First-principles data

| formula | space group | case | theory | result |
|---|---|---|---|---|
| GaHfCo2 | P4/mmm, No. 123 | - | HSE06 | frequency of the lowest Γ-point optical mode (negative values denote imaginary frequencies) 106.2 1/cm |
| ordered In0.5Al0.5Sb | R3m, No. 160 | -0.8% uniaxial deformation along [11-20] | r2SCAN | frequency of the lowest Γ-point optical mode (negative values denote imaginary frequencies) 30.74 1/cm |
| hexagonal CdTe | - | at a pressure of 4 GPa | LDA | frequency of the lowest Γ-point optical mode (negative values denote imaginary frequencies) 15.66 1/cm |
| SO2 | P212121 | +3% shear strain between [001] and [010] | r2SCAN+D3(BJ) | frequency of the lowest Γ-point optical mode (negative values denote imaginary frequencies) 53.95 1/cm |
| ordered Na0.5Li0.5SnCl3 | R3, No. 146 | - | HSE06 | frequency of the lowest Γ-point optical mode (negative values denote imaginary frequencies) 41.40 1/cm |
| CuSi2 | Fm-3m | - | AM05 | frequency of the lowest Γ-point optical mode (negative values denote imaginary frequencies) 242.7 1/cm |
| ordered Pd2In0.5Ga0.5Al2 | C2/m, No. 12 | at a pressure of 3 GPa | r2SCAN | frequency of the lowest Γ-point optical mode (negative values denote imaginary frequencies) 60.22 1/cm |
| Ba4Te3O | Pm-3m, No. 221 | - | PBEsol | frequency of the lowest Γ-point optical mode (negative values denote imaginary frequencies) -167.3 1/cm; signed birefringence (nε − nω) 0.000 |
| ordered Cd0.2Hg0.4Zn0.4S | I-4m2, No. 119 | - | Stillinger-Weber (force field) | frequency of the lowest Γ-point optical mode (negative values denote imaginary frequencies) 44.23 1/cm |
| B19 PtTi | - | - | PBEsol | frequency of the lowest Γ-point optical mode (negative values denote imaginary frequencies) 71.30 1/cm |
| Hf3InN | Pm-3m | - | MACE-MPA-0 (machine-learned potential) | frequency of the lowest Γ-point optical mode (negative values denote imaginary frequencies) 81.71 1/cm |
| CdBe2S2Se | Cmc2_1, No. 36 | - | r2SCAN | frequency of the lowest Γ-point optical mode (negative values denote imaginary frequencies) 64.81 1/cm; relative permittivity εr (electronic contribution, averaged over directions) 5.613; n∞ (orientational average) 2.369 |